## InSH (Pm, #6), -2% uniaxial strain parallel to [001]
HSE06+D3 results
lattice constant a: 3.867 Å
lattice constant b: 10.50 Å
lattice constant c: 3.792 Å
density: 3.660 g/cm³
mean distance to the nearest neighbour: 1.919 Å
shortest distance from S to its first shell of neighbours: 2.505 Å

## NbAs (I41md), -2.25% uniaxial strain along [110]
r²SCAN results
lattice constant a: 3.415 Å
lattice constant c: 11.94 Å
density: 8.009 g/cm³
mean distance to the nearest neighbour: 2.589 Å
shortest distance from As to its first shell of neighbours: 2.589 Å
longest distance from As to its first shell of neighbours: 2.637 Å
measured: unstrained NbAs (NbAs type, I41md): a = 3.452, c = 11.68 Å; unstrained NbAs (tetragonal, I41md): density 7.93 g/cm³